{"compound": "SrCa3Hf4O12", "space_group": "R3, rhombohedral", "system": "V(O)× center", "method": "r2SCAN", "total magnetic moment change ΔM upon vacancy formation [μ_B]": 0.00}
{"compound": "Gd16Si8O37", "space_group": "P1, triclinic", "system": "V(Si)× center", "method": "r2SCAN", "total magnetic moment change ΔM upon vacancy formation [μ_B]": 0.00}
{"compound": "LaMoN3", "space_group": "R3c, rhombohedral", "system": "V(N)× center", "method": "r2SCAN", "total magnetic moment change ΔM upon vacancy formation [μ_B]": 0.98}
{"compound": "Ti4Mo5Al23", "space_group": "P4/mmm, tetragonal", "system": "V(Mo)× center", "method": "r2SCAN", "total magnetic moment change ΔM upon vacancy formation [μ_B]": 0.39}
{"compound": "AgIn2O4", "space_group": "Fd-3m, cubic", "system": "V(O)× center", "method": "r2SCAN", "total magnetic moment change ΔM upon vacancy formation [μ_B]": -2}
{"compound": "Na4CuAgSb2", "space_group": "Pmma, orthorhombic", "system": "V(Ag)× center", "method": "r2SCAN+rVV10", "total magnetic moment change ΔM upon vacancy formation [μ_B]": 0.98}
{"compound": "Li28Zr17N32", "space_group": "Cm, monoclinic", "system": "V(N)× center", "method": "r2SCAN", "total magnetic moment change ΔM upon vacancy formation [μ_B]": 0.00}
{"compound": "SrCaPb2O6", "space_group": "R3, rhombohedral", "system": "V(O)× center", "method": "r2SCAN", "total magnetic moment change ΔM upon vacancy formation [μ_B]": 0.00}
{"compound": "Ba3LaH9", "space_group": "P3m1, trigonal", "system": "V(La)× center", "method": "r2SCAN", "total magnetic moment change ΔM upon vacancy formation [μ_B]": 1}
{"compound": "CsNa2CuAg2Sb2", "space_group": "C2/m", "system": "neutral Ag vacancy", "method": "r2SCAN+rVV10", "total magnetic moment change ΔM upon vacancy formation [μ_B]": 0.00}
{"compound": "ScTiN", "space_group": "F-43m, cubic", "system": "V(N)× center", "method": "r2SCAN", "total magnetic moment change ΔM upon vacancy formation [μ_B]": 1.6}
{"compound": "Ag24Cd7O32", "space_group": "I23, cubic", "system": "V(O)× center", "method": "r2SCAN", "total magnetic moment change ΔM upon vacancy formation [μ_B]": 0.00}
{"compound": "Mg5PdCd4Si10P20", "space_group": "I-4, tetragonal", "system": "V(Mg)× center", "method": "r2SCAN", "total magnetic moment change ΔM upon vacancy formation [μ_B]": 0.00}
{"compound": "Tl5Ir3O14", "space_group": "R-3m", "system": "neutral O vacancy", "method": "r2SCAN", "total magnetic moment change ΔM upon vacancy formation [μ_B]": 0.00}
{"compound": "Sm3IrIn5", "space_group": "P-62m", "system": "neutral In vacancy", "method": "PBEsol", "remark": "4f moments left out", "total magnetic moment change ΔM upon vacancy formation [μ_B]": 0.00}
{"compound": "CoHf29N40", "space_group": "C2/m", "system": "neutral N vacancy", "method": "r2SCAN", "total magnetic moment change ΔM upon vacancy formation [μ_B]": 1}
{"compound": "MgTiO3", "space_group": "P21/c, monoclinic", "system": "V(O)× center", "method": "r2SCAN", "total magnetic moment change ΔM upon vacancy formation [μ_B]": 0.00}
{"compound": "Ti2AlC", "space_group": "R-3m, rhombohedral", "system": "V(Al)× center", "method": "r2SCAN", "total magnetic moment change ΔM upon vacancy formation [μ_B]": 4.04}
{"compound": "K2Ca4Si8O21", "space_group": "P-1, triclinic", "system": "V(Ca)× center", "method": "r2SCAN", "total magnetic moment change ΔM upon vacancy formation [μ_B]": 2}
{"compound": "Sr4GeTe2", "space_group": "Pnma, orthorhombic", "system": "V(Te)× center", "method": "r2SCAN+rVV10", "total magnetic moment change ΔM upon vacancy formation [μ_B]": 0.00}
{"compound": "Ba3Ni2O6", "space_group": "I4/mmm", "system": "neutral O vacancy", "method": "r2SCAN", "total magnetic moment change ΔM upon vacancy formation [μ_B]": 3.53}
{"compound": "La7Sc8ThO24", "space_group": "P-1, triclinic", "system": "V(O)× center", "method": "r2SCAN", "total magnetic moment change ΔM upon vacancy formation [μ_B]": 0.71}
{"compound": "ScMgPt2", "space_group": "Fm-3m, cubic", "system": "V(Mg)× center", "method": "r2SCAN", "total magnetic moment change ΔM upon vacancy formation [μ_B]": 0.00}
{"compound": "V12Al3C8", "space_group": "P63/mcm, hexagonal", "system": "Vac(C)× center", "method": "r2SCAN", "total magnetic moment change ΔM upon vacancy formation [μ_B]": 0.00}